1. tetragonal Y<sub>2</sub>Mn<sub>3</sub>RuGe<sub>4</sub> [P-4m2]: r²SCAN orbital-resolved DOS at E<sub>F</sub> for Y 4d (eV⁻¹ per Y atom) 0.29, orbital-resolved DOS at E<sub>F</sub> for Mn 3d (eV⁻¹ per Mn atom) 0.50, orbital-resolved DOS at E<sub>F</sub> for Ru 4d (eV⁻¹ per Ru atom) 0.26, orbital-resolved DOS at E<sub>F</sub> for Ge 4s (eV⁻¹ per Ge atom) 0.021, orbital-resolved DOS at E<sub>F</sub> for Ge 4p (eV⁻¹ per Ge atom) 0.084